LaMg10Zn2 in Fmmm / r²SCAN / ΔEf -0.11 eV/atom
PtBaSb2 in Cmcm, no. 63 / r²SCAN+rVV10 / ΔEf -0.95 eV/atom
YTaIr2Al in I-4m2 / r²SCAN / ΔEf -0.86 eV/atom
Ga2Au10Ca in Fmmm, no. 69 / r²SCAN / ΔEf -0.24 eV/atom
Zn4Ni3Mg in P4/mmm, no. 123 / r²SCAN / ΔEf -0.19 eV/atom
Hf8C3N3S2 in P-3m1 / r²SCAN / ΔEf -1.52 eV/atom
AlHf3Sc2 in Cmmm, no. 65 / r²SCAN / ΔEf -0.09 eV/atom
copper(I) bromide in P63/mmc, no. 194 / r²SCAN / ΔEf -0.29 eV/atom; vs measured: CuBr (sphalerite, F-43m): formation enthalpy = -104.6 kJ/mol, or -0.5421 eV/atom
Ga3Zn6Ba2 in P-62m, no. 189 / r²SCAN / ΔEf -0.26 eV/atom
SrAgMnCl6 in P-31c / r²SCAN+U+rVV10 / ΔEf -1.60 eV/atom
PuURa2O6 in Fm-3m, no. 225 / r²SCAN+U / ΔEf -3.40 eV/atom
Np2RbCs3Se6 in C2/m, no. 12 / r²SCAN+rVV10 / ΔEf -1.59 eV/atom
SrK3Cs3I8 in R-3m, no. 166 / r²SCAN+rVV10 / ΔEf -1.76 eV/atom
NpBa2Se4 in Pbam, no. 55 / r²SCAN+rVV10 / ΔEf -2.09 eV/atom
SnSr6Ge2 in Immm, no. 71 / r²SCAN / ΔEf -0.60 eV/atom
In2Sr3O5Br2 in I4/mmm, no. 139 / r²SCAN+rVV10 / ΔEf -2.43 eV/atom
RuNi2Hf3 in P4/mmm, no. 123 / r²SCAN / ΔEf -0.53 eV/atom
PdNi3Se8 in C2/m, no. 12 / r²SCAN+rVV10 / ΔEf -0.30 eV/atom
RuTlF5 in C2/c, no. 15 / r²SCAN / ΔEf -2.02 eV/atom
C12H38CuN16O12 in P-1, no. 2 / r²SCAN+rVV10 / ΔEf -0.31 eV/atom
ZrCdRbF7 in Cmcm, no. 63 / r²SCAN / ΔEf -3.44 eV/atom
Np2Ba2O7 in Imma, no. 74 / r²SCAN / ΔEf -3.36 eV/atom
Cu2TlBr3 in Cmcm, no. 63 / r²SCAN+rVV10 / ΔEf -0.53 eV/atom
AmCdCsTe3 in Cmcm, no. 63 / r²SCAN+rVV10 / ΔEf -1.16 eV/atom